Simulation summary

compound & space group & theory & remark & net magnetization [μB per atom] & lab value \\
\hline
Sc₂W₃O₁₂ (scandium tungstate) & R3, No. 146 & DFT-r2SCAN & - & 0.00 & - \\
RbW₂O₆ & Fd3̄m, No. 227 & DFT-r2SCAN & - & 0.11 & - \\
GdInF₆ & R3̄, No. 148 & DFT-r2SCAN & - & 0.88 & - \\
CsK₂Ag₃Sb₂ & R3̄m, No. 166 & DFT-r2SCAN & - & 0.00 & - \\
CoSi₂O₅ & P2₁, No. 4 & r2SCAN+U & - & 0.00 & - \\
Er₂Al₃Si₂ & C2/m, No. 12 & DFT-r2SCAN & 4f moments left out & 0.00 & - \\
RbNiF3 & P63/mmc & r2SCAN+U & - & 0.00 & RbNiF3 (6H hexagonal perovskite, P63/mmc): saturation moment per atom 0.152 μB (4.2 K) \\
Li₂NCl₂ & I4/mmm, No. 139 & DFT-r2SCAN & - & 0.00 & - \\
Be(CN)2 & P-43m & DFT-r2SCAN & - & 0.00 & - \\
RbP (rubidium monophosphide) & P2₁2₁2₁, No. 19 & LAK & - & 0.00 & - \\
PbMg(CO3)2 & R-3c & DFT-r2SCAN & - & 0.00 & - \\
Rb₃Pd₂PtF₉ & P3̄m1, No. 164 & DFT-r2SCAN & - & 0.00 & - \\
Li₃Au & Fm3̄m, No. 225 & DFT-PBE & - & 0.00 & - \\
YPt₄Al & Pmma, No. 51 & DFT-r2SCAN & - & 0.00 & - \\
Mn₂SnSb & P6̄m2, No. 187 & DFT-r2SCAN & - & 0.00 & - \\
Na₂NiCl₄ & Cmmm, No. 65 & r2SCAN+U & - & 0.00 & - \\
YCuSn & P3m1, No. 156 & DFT-r2SCAN & - & 0.00 & - \\
PdPtAg₂Cd₄ & P4mm, No. 99 & r2SCAN+rVV10 & - & 0.00 & - \\
Cu₃Hg(OH)₆Cl₂ & R3̄m, No. 166 & DFT-r2SCAN & - & 0.00 & - \\
RbPd₄As₂ & R3̄m, No. 166 & DFT-r2SCAN & - & 0.00 & - \\
HgO & P63/mmc & r2SCAN+rVV10 & - & 0.00 & - \\
LiIrPtGa₄ & P4/mmm, No. 123 & DFT-r2SCAN & - & 0.00 & - \\
Cu₂HgBr₄ & I4̄2m, No. 121 & r2SCAN+rVV10 & - & 0.00 & - \\
Ag2Se & R32 & DFT-PBE & - & 0.00 & - \\
RbTaS3 & P63mc & DFT-r2SCAN & - & 0.00 & - \\
LiBePO4 & Pna21 & DFT-r2SCAN & - & 0.00 & - \\
Pb₂SbO₃Cl & R3, No. 146 & HSE06+D3 & - & 0.00 & - \\
Li₃Mn₂ZnAs₃ & P3m1, No. 156 & r2SCAN+rVV10 & - & 0.00 & - \\
Rb₂HfO₃ & P6₃/mcm, No. 193 & DFT-PBE & - & 0.00 & - \\
PbHfWO6 & Pc & DFT-HSE06 & - & 0.00 & - \\
Cs2KAu3P2 & R-3m & HSEsol & - & 0.00 & - \\
YPt₄Al₄ & P4/nmm, No. 129 & DFT-r2SCAN & - & 0.00 & - \\